{"compound": "Ag2Ba3", "space_group": "I4/mmm", "method": "PBEsol with the coupling to phonons", "Sommerfeld coefficient γ [mJ/(mol K²)]": 18.66}
{"compound": "Cd2Pd2Ra", "space_group": "I4/mmm", "method": "PBEsol with the coupling to phonons", "Sommerfeld coefficient γ [mJ/(mol K²)]": 5.21}
{"compound": "antiperovskite CdNi3N", "method": "PBEsol with the coupling to phonons", "Sommerfeld coefficient γ [mJ/(mol K²)]": 12.08}
{"compound": "PtNiLa2", "space_group": "Amm2", "method": "PBEsol with the coupling to phonons", "Sommerfeld coefficient γ [mJ/(mol K²)]": 10.44}
{"compound": "Ta2NbRu", "space_group": "Fm-3m", "method": "PBEsol with the coupling to phonons", "Sommerfeld coefficient γ [mJ/(mol K²)]": 6.79}
{"compound": "AuPd3H", "space_group": "Pm-3m", "method": "PBEsol with the coupling to phonons", "Sommerfeld coefficient γ [mJ/(mol K²)]": 10.48}
{"compound": "AlZnPtLi", "space_group": "F-43m", "method": "PBEsol with the coupling to phonons", "Sommerfeld coefficient γ [mJ/(mol K²)]": 3.68}
{"compound": "TcTiHf", "space_group": "I4mm", "method": "PBEsol with the coupling to phonons", "Sommerfeld coefficient γ [mJ/(mol K²)]": 15.92}
{"compound": "Pt8Ti", "space_group": "I4/mmm", "method": "PBEsol with the coupling to phonons", "Sommerfeld coefficient γ [mJ/(mol K²)]": 27.28}
{"compound": "BaAuInSb", "space_group": "Cmcm", "method": "PBEsol with the coupling to phonons", "Sommerfeld coefficient γ [mJ/(mol K²)]": 6.70}
{"compound": "Rh6ZrSi4", "space_group": "P-6m2", "method": "PBEsol with the coupling to phonons", "Sommerfeld coefficient γ [mJ/(mol K²)]": 11.23}
{"compound": "Cu2Yb", "space_group": "Imma", "method": "PBEsol with the coupling to phonons", "Sommerfeld coefficient γ [mJ/(mol K²)]": 4.22}
{"compound": "CuAu-type BiNa", "method": "PBEsol with the coupling to phonons", "Sommerfeld coefficient γ [mJ/(mol K²)]": 3.17}
{"compound": "IrAc3", "space_group": "C2/m", "method": "PBEsol with the coupling to phonons", "Sommerfeld coefficient γ [mJ/(mol K²)]": 18.10}
{"compound": "AuSr2Ba", "space_group": "R-3m", "method": "PBEsol with the coupling to phonons", "Sommerfeld coefficient γ [mJ/(mol K²)]": 15.67}
{"compound": "Nb2GeB2", "space_group": "P-6m2", "method": "PBEsol with the coupling to phonons", "Sommerfeld coefficient γ [mJ/(mol K²)]": 6.38}